formula; space group; case; method; remark; result
Nb2PtTe6; No. 12; -; PBEsol+DMFT; -; "maximum PM-phase persistent d-shell moment 0.157 Bohr magnetons; largest instantaneous d-shell moment m_inst 1.748 Bohr magnetons; quasiparticle mass enhancement 1.092"
Co4Ir2MoTi; No. 38; -; PBEsol+DMFT; -; "maximum PM-phase persistent d-shell moment 0.305 Bohr magnetons; largest instantaneous d-shell moment m_inst 1.762 Bohr magnetons; quasiparticle mass enhancement 1.471"
AlCoRuMo; No. 47; on the lattice of TaRuCoAl; PBEsol+DMFT; -; "maximum PM-phase persistent d-shell moment 0.868 Bohr magnetons; largest instantaneous d-shell moment m_inst 1.785 Bohr magnetons; quasiparticle mass enhancement 2.163"
CoFe3N4; No. 215; -; PBEsol+DMFT; -; "maximum PM-phase persistent d-shell moment 0.278 Bohr magnetons; largest instantaneous d-shell moment m_inst 1.835 Bohr magnetons; quasiparticle mass enhancement 1.414"
Co3Ir; No. 12; -; PBEsol+DMFT; -; "maximum PM-phase persistent d-shell moment 0.713 Bohr magnetons; largest instantaneous d-shell moment m_inst 1.631 Bohr magnetons; quasiparticle mass enhancement 2.040"
Ga2NiCo2IrFe2; No. 115; -; PBEsol+DMFT; -; "maximum PM-phase persistent d-shell moment 2.487 Bohr magnetons; largest instantaneous d-shell moment m_inst 2.719 Bohr magnetons"
Cr4Fe; I4/m; -; PBEsol+DMFT; -; "maximum PM-phase persistent d-shell moment 0.944 Bohr magnetons; largest instantaneous d-shell moment m_inst 1.991 Bohr magnetons; quasiparticle mass enhancement 1.677"
Mn3Pt2Fe3; R-3m; -; PBEsol+DMFT; not the ground state; "maximum PM-phase persistent d-shell moment 3.322 Bohr magnetons; largest instantaneous d-shell moment m_inst 3.533 Bohr magnetons"
PtCoSe4; No. 10; -; PBEsol+DMFT; -; "maximum PM-phase persistent d-shell moment 0.060 Bohr magnetons; largest instantaneous d-shell moment m_inst 1.340 Bohr magnetons; quasiparticle mass enhancement 1.121"
Fe2Sr3O4I2; No. 139; -; PBEsol+DMFT; -; "maximum PM-phase persistent d-shell moment 3.824 Bohr magnetons; largest instantaneous d-shell moment m_inst 3.860 Bohr magnetons"
Ni5Lu; No. 191; -; PBEsol+DMFT; -; "maximum PM-phase persistent d-shell moment 0.176 Bohr magnetons; largest instantaneous d-shell moment m_inst 1.032 Bohr magnetons; quasiparticle mass enhancement 1.753"
Sr2CaCoS6; P21/c; on the lattice of Sr2CaIrS6; PBEsol+DMFT; -; "maximum PM-phase persistent d-shell moment 0.913 Bohr magnetons; largest instantaneous d-shell moment m_inst 1.549 Bohr magnetons; quasiparticle mass enhancement 2.378"